Simulation summary

| Compound | Case | Method | Remark | Result |
|---|---|---|---|---|
| amorphous SiO2 with 4.1 OH per nm² | etch step (*O)SiF3 + HF(g) + H2O(g) → *OH + H2O(g) + SiF4(g) (HF breaking the last Si-O back bond, with H2O as the proton's relay; once the site has reacted with 1 HF), at a site where one Si atom starts bonded to F at 1.56, F at 1.57, F at 1.57, O at 1.59 Å, 1.45 nm² cell | ωB97M-V//r2SCAN+rVV10 | r2SCAN+rVV10 missed its lab check on barriers; a barrierless path may exist; one patch of a glass that a learned potential made; one site of one small amorphous model; the surface is metastable, as it has a lower form | barrier height measured from the adsorbed state 0.39 eV; relative energy of the transition state, with the separated reactants as zero -0.82 eV; reverse barrier height referenced to an intermediate 0.21 eV; overall barrier height with desorption, max(E$_j$ − E$_i$) for state j after state i 1.13 eV |
| hydrogen-passivated silicon (001) surface with 2×1 periodicity | reaction Ge2H6(g) + H* → GeH3* + GeH4(g) (exchange with a surface group; the molecule's Ge atom gives one of its own H atoms to the leaving group, and takes the surface's) at a surface Si atom, lateral cell area of 2.36 nm² | rev-vdW-DF2//r2SCAN+rVV10 | not checked against measurements; a lower path may exist | ΔE‡ (from the adsorbed state) 1.66 eV; ΔE‡ measured from the infinitely separated reactants 1.32 eV; reverse barrier height with respect to the products in their adsorbed state 1.63 eV; overall kinetic barrier for reaction and desorption (largest cumulative climb between any state and a later one) 1.66 eV |